Within HSE06, a Ge vacancy close to the interface of a Si0.75Ge0.25 epilayer pseudomorphically strained to Si(001) (0.7 Å into the Si0.75Ge0.25 from interface 1, at a site bonded to 4 Si) (remark: one site in one model; one charge is only metastable; a nearby site is lower; a lower state of another sort isn't counted; this method missed its lab check) is found to have a vertical level above valence band of Si0.75Ge0.25 (charge +1 to 0) of 0.02 eV, a relaxation energy after the vertical transition (charge +1 to 0) of 0.19 eV and a mass-weighted displacement ΔQ between the charge states (+1/0) of 4.9 amu^½ Å. Within HSE06, a near-interface Si vacancy in SiO2/Si0.75Ge0.25(001) with the Si0.75Ge0.25 strained to match Si (2.0 Å into the Si0.75Ge0.25 from interface 2, at a site bonded to 4 Si) (remark: one site in one model; one charge is only metastable; the defect moves or rebonds away from this site; includes a wider rearrangement of the stack; not converged with the cell's size; this method missed its lab check; includes rebonding) is found to have a vertical level above valence band of Si0.75Ge0.25 (charge -1 to 0) of 0.13 eV, a relaxation energy after the vertical transition (charge -1 to 0) of 1.15 eV and a mass-weighted displacement ΔQ between the charge states (0/-1) of 5.5 amu^½ Å.